DFT results

hexagonal perovskite RbNiCl3, neutral rubidium vacancy, pure-element reservoirs, 30-atom supercell by r²SCAN => formation energy 5.12 eV
Mg3Sb2 (P-3m1), neutral Cu interstitial, under -1.5% of biaxial strain in the (0001) plane, 45-atom cell, Mg-rich by DFT-LDA (remark: doubtful: it includes the strain energy of another functional's geometry) => formation energy 0.93 eV
Ga4Se3S (No. 156), neutral selenium vacancy (site 3 of 3), pure-element reservoirs, 32-atom supercell by PBE+D3(BJ) => formation energy 2.80 eV
BaTiSi3O9 (P-6c2), neutral Ba interstitial, 28-atom cell, from the pure elements by WC (remark: doubtful: it includes the strain energy of another functional's geometry) => formation energy 0.57 eV
chalcopyrite CdGeAs2, neutral arsenic-on-germanium antisite, pure-element reservoirs, 32-atom supercell by PBE+D3(BJ) (remark: doubtful: it includes the strain energy of another functional's geometry) => formation energy 1.01 eV
In2AlP2As (P3m1), neutral Al-on-P antisite (next to 1 Al and 3 In), 24-atom cell, from the pure elements by PET-OMat-S (machine-learned potential) => formation energy 2.72 eV
anhydrite (CaSO4), neutral sulfur vacancy, pure-element reservoirs, 36-atom supercell by GGA-PBEsol => formation energy 13.95 eV
KInSn (No. 216), neutral tin-on-indium antisite, pure-element reservoirs, 24-atom supercell by PET-OMat-S (machine-learned potential) => formation energy -0.13 eV
α-CaF2, neutral fluorine vacancy, 24-atom host supercell, Ca-rich regime by revPBE => formation energy 0.72 eV
In3PAs2 (No. 156), neutral phosphorus-on-indium antisite (next to 4 As), pure-element reservoirs, 24-atom supercell by MACE-MPA-0 (machine-learned potential) => formation energy 1.87 eV
MgCdTe2 (No. 156), neutral tellurium vacancy (next to 3 Cd and 1 Mg), pure-element reservoirs, 36-atom supercell by r²SCAN => formation energy 3.04 eV
MgZnO2 (R-3m), neutral Mg-on-Zn antisite, under -1.5% of biaxial strain in the (0001) plane ({111} on the underlying cubic axes), 28-atom cell, from the pure elements by DFT-LDA (remark: doubtful: it includes the strain energy of another functional's geometry) => formation energy -2.72 eV